* isolated neutral Ba–Ir atom pair, lowest electronic state found, relative to the separate atoms: scalar-relativistic LDA (remark: not checked against measurements) interatomic potential at 0.4 Å 8957.2 eV, interatomic potential at 0.45 Å 6241.2 eV, interatomic potential at 0.5 Å 4501.2 eV, interatomic potential at 0.6 Å 2488.7 eV, interatomic potential at 0.7 Å 1426.8 eV, interatomic potential at 0.8 Å 850.7 eV
* the reaction CH3OH* → CH3O* + H* on Si-terminated hexagonal MoSi2(10-11): RPBE//rev-vdW-DF2 (remark: not checked against measurements) reaction energy with each species adsorbed separately -0.93 eV
* gas-phase reaction SnEt4 + NH3 → SnEt3(NH2) + C2H6: PBE0-D3(BJ) (remark: not checked against measurements) enthalpy of reaction at 298 K -21.3 kJ mol⁻¹, reaction entropy change at 298 K, 1 bar 21 J/(mol K)
* pristine (010) facet of Pnma NiSi (smallest lattice constant b), C atom (bonded to 3 H and C) of intact adsorbed acetic acid, coverage 0.89 per nm²: RPBE ΔSCF on r²SCAN+rVV10 geometries (remark: its lab check passed, but had no case like this; the thin slab distorts; the surface is metastable, as it has a lower form; at best metastable, as a reacted form is lower) C 1s core-level binding energy relative to EF (calibrated against one experimental peak) 284.79 eV
* MoH2* + H* → MoH* + H2* step on the (321) surface of Mo: optB88-vdW//rev-vdW-DF2 (remark: this method puts whole depositions too far uphill) reaction energy with each species adsorbed separately 0.95 eV
* acid hydrolysis of the Ga–As bond in the GaAs cluster model Ga(OH)2(H2O)-AsH2 by aqueous H3O⁺, 4 further explicit waters, etchant at 1 mol/L, hydrolysis: ωB97M-V/SMD//B3LYP-D4 (remark: this method missed its lab check; includes the metal's uptake of water; the metal may hold too few waters) ΔG of the reactant complex vs. separated reactants (25 °C) -27.7 kJ mol⁻¹, Gibbs energy of the first transition state relative to the separated reactants (3 H transfers, 25 °C) 50.5 kJ/mol, free energy of the intermediate with respect to the isolated reactants at 25 °C (bond unbroken, no new group on the metal center except water) 2.8 kJ mol⁻¹, free energy of the product complex with respect to the isolated reactants at 25 °C -2.2 kJ mol⁻¹
* threefold-coordinated Si atom with one dangling bond and three O neighbours, near the interface between SiO2 and Si(111), 4.8 Å into the amorphous SiO2 from interface 2: r2SCAN (remark: one site in one model; one charge is only metastable; the same calculation in HSE06 missed its lab check) +1/0 CTL with respect to the VBM of Si -0.34 eV
* isolated neutral C–Pt atom pair, lowest electronic state found, relative to the separate atoms: scalar-relativistic MP2 (remark: not checked against measurements; lacks spin-orbit coupling, which matters here; far from CCSD(T), as second order isn't enough) interatomic potential at 1.4 Å -5.270 eV, interatomic potential at 1.5 Å -7.339 eV
* α-cristobalite SiO2(101) surface with a single-silanol density of 4.9 nm⁻², reaction O-Sn(NMe2)3* + H2O → O-Sn(NMe2)2(OH)* + HNMe2 (co-reactant's ligand exchange; following O-H* + Sn(NMe2)4 → O-Sn(NMe2)3* + HNMe2; the grafted Sn is bonded to one O of the surface), 1.63 nm² cell: transition-state theory on ωB97M-V//r²SCAN+rVV10 with a CCSD(T) cluster correction (remark: r2SCAN+rVV10 missed its lab check on barriers; a barrierless path may exist; a lower path may exist; the products lie above the transition state) log10(k/s⁻¹) from the adsorbed state at 400 °C 9.2
* AlN, Cr-on-Al substitution (CrAl): HSE06 (remark: a charge may not be stable; this method missed its lab check) highest stable defect charge state 2 e
* polar orthorhombic (Pca21) Hf0.5Zr0.5O2 with Be on 6.25% of the cation sites and compensating vacancies on 3.12% of the O sites, stress-free, one quasi-random Hf15Zr15Be2O62 cell, single domain, axis 1 the long one and 3 along the polarization as counted from fluorite: PBEsol (remark: not checked against measurements) stiffness coefficient C44 69 GPa, stiffness coefficient C55 64 GPa, stiffness coefficient C66 89 GPa
* an isolated pair of neutral Ag and Tl atoms, lowest electronic state found, spin-unrestricted: scalar-relativistic ωB97M-V (remark: unlike r2SCAN's) net number of unpaired electrons at 1.6 Å 0.00